According to hybrid DFT (HSE06), a Ga atom occupying a B lattice site (GaB) in TiCuB (Cmcm) (1 in 10) has a mean density of states in a window of roughly ±0.4 eV centred on EF of 0.248 states/eV per atom. According to hybrid DFT (HSE06), a Cu atom occupying a Ni lattice site (CuNi) (site 2 of 4) in Pt3PdNi4 (P4mm) (25% Cu) has a mean density of states in a window of roughly ±0.4 eV centred on EF of 0.423 states/eV per atom, a spin polarization ratio near the Fermi energy of -35.49 %, a total magnetization of the cell of 3.906 μB and a highest spin moment of any atom of 1.345 μB. According to hybrid DFT (HSE06), a neutral interstitial N atom (N(i)) in Pd5CdP (P4/mmm) (28-atom cell) has a mean density of states in a window of roughly ±0.4 eV centred on EF of 0.243 states/eV per atom. At the r2SCAN+D3(BJ)-ATM level, neutral antisite Rh on the Ge sublattice (RhGe) (9-fold site) in BaRh6Ge4 (P-6m2) (33-atom cell) shows a mean density of states in a window of roughly ±0.4 eV centred on EF of 0.608 states/eV per atom. At the v2-sregTM level, Ni substituting for Ti in MgTi2O4 (Fd-3m) (25% Ni) (remark: doubtful: a missing or small moment may come from starting with too little spin, or none) shows a mean density of states in a window of roughly ±0.4 eV centred on EF of 0.496 states/eV per atom, a spin polarization ratio near the Fermi energy of -14.60 % and a total magnetization of the cell of 1.861 μB. According to DFT (r2SCAN), Ca4Al3Si (Pmm2) has a mean density of states in a window of roughly ±0.4 eV centred on EF of 0.548 states/eV per atom. At the hybrid DFT (HSE06) level, Hg substituting for Al (next to 6 Al, 1 Co, 1 Cu and 3 Rh) in RhCoCu2Al6 (P3m1) (1 in 18) shows a mean density of states in a window of roughly ±0.4 eV centred on EF of 0.269 states/eV per atom. According to rev-vdW-DF2, Sr4CaZn (P4/mmm) has a mean density of states in a window of roughly ±0.4 eV centred on EF of 1.165 states/eV per atom. At the DFT (r2SCAN) level, Ti5Ru4Cu (P4/m) shows a mean density of states in a window of roughly ±0.4 eV centred on EF of 0.560 states/eV per atom. According to DFT-LDA, Ag substituting for Rh in Ca2Rh3As (R-3m) (1 in 12) has a mean density of states in a window of roughly ±0.4 eV centred on EF of 0.526 states/eV per atom. According to DFT-LDA, CaAgZn4 (F-43m) has a mean density of states in a window of roughly ±0.4 eV centred on EF of 0.402 states/eV per atom. According to hybrid DFT (HSE06), an Ag atom occupying a Pd lattice site (AgPd) (10-fold site) in Pd2GeSi (P4mm) (1 in 16) has a mean density of states in a window of roughly ±0.4 eV centred on EF of 0.263 states/eV per atom. At the HISS level, Pt substituting for Nb (12-fold site) in Nb5Se4 (I4/m) (6.67% Pt) shows a mean density of states in a window of roughly ±0.4 eV centred on EF of 0.372 states/eV per atom. At the r2SCAN+SOC level, a Zn atom occupying an Al lattice site (ZnAl) (site 1 of 2) in Al4Hf2ZrC6 (R-3m) (1 in 16) shows a mean density of states in a window of roughly ±0.4 eV centred on EF of 0.156 states/eV per atom. At the DFT (PBEsol) level, UCoGa5 (P4/mmm) shows a mean density of states in a window of roughly ±0.4 eV centred on EF of 0.916 states/eV per atom. According to DFT (r2SCAN), an O atom occupying a F lattice site (OF) in AgF3 (Im-3) (1 in 24) has a mean density of states in a window of roughly ±0.4 eV centred on EF of 0.351 states/eV per atom. According to DFT (PBEsol), a neutral interstitial B atom (B(i)) in Y3AsS2 (Immm) (30-atom cell) has a mean density of states in a window of roughly ±0.4 eV centred on EF of 0.352 states/eV per atom. At the DFT (PBEsol) level, a neutral vacancy on the N sublattice (VN) (site 1 of 2) in Ti4N3 (I4/mmm) (35-atom cell) shows a mean density of states in a window of roughly ±0.4 eV centred on EF of 0.598 states/eV per atom. At the r2SCAN+rVV10 level, a Fe atom occupying a Rh lattice site (FeRh) in TiRh3 (P6_3/mmc) (1 in 18) shows a mean density of states in a window of roughly ±0.4 eV centred on EF of 0.787 states/eV per atom, a spin polarization ratio near the Fermi energy of 0.60 %, a total magnetization of the cell of 3.524 μB and a highest spin moment of any atom of 3.229 μB. At the r2SCAN+SOC level, a neutral He interstitial in Rb2NbCl6 (Fm-3m) (36-atom cell) shows a mean density of states in a window of roughly ±0.4 eV centred on EF of 0.761 states/eV per atom. According to r2SCAN+SOC, Ag substituting for Zn (site 2 of 3) in Ca2Pt3PdZn4 (C222) (1 in 12) has a mean density of states in a window of roughly ±0.4 eV centred on EF of 0.271 states/eV per atom. According to HSE12s, a Ta atom occupying a Sc lattice site (TaSc) (site 2 of 2) in MgSc4In3 (Pmma) (1 in 16) has a mean density of states in a window of roughly ±0.4 eV centred on EF of 0.576 states/eV per atom. At the r2SCAN+rVV10 level, an Ir atom occupying a Fe lattice site (IrFe) in CuAl2-type FeSn2 (1 in 8) (remark: not the ground state) shows a mean density of states in a window of roughly ±0.4 eV centred on EF of 0.451 states/eV per atom, a spin polarization ratio near the Fermi energy of -16.78 %, a total magnetization of the cell of 15.11 μB and a highest spin moment of any atom of 2.572 μB. According to DFT (PBEsol), neutral antisite Sb on the Pd sublattice (SbPd) (12-fold site) in Pd6SnSb2 (P-62m) (27-atom cell) has a mean density of states in a window of roughly ±0.4 eV centred on EF of 0.387 states/eV per atom. At the hybrid DFT (HSE06) level, a Zr atom occupying a vanadium lattice site (Zr(V)) in Nb7V (I4/mmm) (1 in 4) shows a mean density of states in a window of roughly ±0.4 eV centred on EF of 1.210 states/eV per atom. According to BEEF-vdW, NbRu2Fe (P4/mmm) has a mean density of states in a window of roughly ±0.4 eV centred on EF of 0.853 states/eV per atom, a spin polarization ratio near the Fermi energy of -37.18 % and a highest spin moment of any atom of 3.124 μB. According to hybrid DFT (HSE06), Si substituting for Bi in Pd2AuBi (Fm-3m) (1 in 8) has a mean density of states in a window of roughly ±0.4 eV centred on EF of 0.271 states/eV per atom. At the DFT (r2SCAN) level, Ti2Co3Al3 (P4mm) shows a mean density of states in a window of roughly ±0.4 eV centred on EF of 0.577 states/eV per atom. At the DFT (r2SCAN) level, Pb substituting for Bi in PtBiSe (P213) (1 in 8) shows a mean density of states in a window of roughly ±0.4 eV centred on EF of 0.409 states/eV per atom. According to N12, Ga substituting for Ni in NiSi (Pmmn) (1 in 16) has a mean density of states in a window of roughly ±0.4 eV centred on EF of 0.365 states/eV per atom. At the r2SCAN+SOC level, a Pb atom occupying an Al lattice site (PbAl) (next to 8 Al, 2 Mo and 2 Nb) in TaNbMoAl9 (Fmm2) (1 in 27) shows a mean density of states in a window of roughly ±0.4 eV centred on EF of 0.337 states/eV per atom. According to MS-B86bl, Ti4In2C (I4_1/amd) has a mean density of states in a window of roughly ±0.4 eV centred on EF of 0.745 states/eV per atom.